First-principles data

| crystal | case | method | quadrupole coupling eQVzz/h of ⁶⁷Zn [MHz] | net spin on the atom (in its Voronoi cell) [electrons] |
|---|---|---|---|---|
| ZnO | indium–silver complex (In_Zn–Ag_Zn), charge +1, spin 1/2, about C1 symmetry, nucleus: Zn with 4 O at 1.96 to 1.99 Å, 3.06 Å from the atom with the most spin | PBEsol on HSE06 geometries | 6.72 | 0.010 |